According to HSE, NZr in P6<sub>3</sub>/mmc has a calculated band gap of 0.00 eV. When NZr (NaCl type, Fm-3m) is measured, the band gap is 0 eV (a metal, no gap). At the DSH level, Ge<sub>2</sub>HfO<sub>8</sub>Zr in I-4m2 shows a calculated band gap of 7.65 eV.